Computed values

Q: What does r2SCAN+rVV10 give for the Y₂SiSe (101) surface (I4₁/amd)?
A: The work function is 3.46 eV.

Task: estimate the r2SCAN result for the RaPd₃P₂ (001) surface (C2/m).
Answer: work function 1.60 eV

Task: estimate the r2SCAN result for the MgPd₄H₄ (301) surface (I4/m).
Answer: work function 4.63 eV

Q: What does r2SCAN give for the (111) surface of Mo3B2 (P4/mbm)?
A: The work function is 4.78 eV.

Task: estimate the r2SCAN result for the CaPt₂Si (112̄2) surface (P6₂22).
Answer: work function 4.01 eV

Q: What does r2SCAN give for the Ni₄GeB (010) surface (C2/c) (spin-paired calculation)?
A: The work function is 4.74 eV.

Q: What does r2SCAN give for the (100) surface of FeIrO4 (I41md)?
A: The work function is 6.31 eV.

Task: estimate the r2SCAN result for the HfNi₄As₂ (211) surface (P4₂/mnm) (spin-paired calculation).
Answer: work function 4.57 eV

Q: What does r2SCAN give for the Cs₂CoF₆ (110) surface (Fm3̄m) (spin-paired calculation)?
A: The work function is 7.23 eV.

Task: estimate the PBEsol result for the Ti₂Ni₃Zn (101̄4) surface (P3̄m1) (spin-paired calculation).
Answer: work function 4.28 eV

Q: What does r2SCAN give for the (100) surface of HfFeAl (Cmcm)?
A: The work function is 4.28 eV.

Task: estimate the r2SCAN result for the (10-14) surface of LiFe6Ge5 (R-3m).
Answer: work function 4.19 eV

Q: What does r2SCAN+rVV10 give for the (110) surface of NbTe4 (P4/mcc)?
A: The work function is 4.00 eV.

Q: What does r2SCAN give for the A15 Ti₃Ir (100) surface (Pm3̄n)?
A: The work function is 3.83 eV.

Task: estimate the r2SCAN+rVV10 result for the V₃Se₂ (001) surface (I4/mmm).
Answer: work function 4.28 eV

Task: estimate the r2SCAN result for the half-Heusler ZrIrAs (110) surface.
Answer: work function 3.83 eV

Q: What does r2SCAN give for the LaPt₂GaSi (103) surface (P4/nmm)?
A: The work function is 3.88 eV.

Task: estimate the r2SCAN result for the Ho₂Th (001) surface (Immm).
Answer: work function 3.07 eV

Task: estimate the r2SCAN+rVV10 result for the (114) surface of CuAuSn (I4/mmm).
Answer: work function 4.65 eV

Q: What does r2SCAN give for the TiCoPt (151) surface (Cmcm)?
A: The work function is 4.45 eV.

Task: estimate the r2SCAN result for the SrPd₃P₂ (201̄) surface (C2/m).
Answer: work function 3.80 eV

Task: estimate the r2SCAN result for the Ta₂BeSi (112̄) surface (P2₁/m).
Answer: work function 4.68 eV

Task: estimate the r2SCAN result for the Fe₄CoAl (110) surface (P4/mmm).
Answer: work function 4.81 eV

Task: estimate the r2SCAN result for the Th₃Si₂ (100) surface (P4/mbm).
Answer: work function 2.92 eV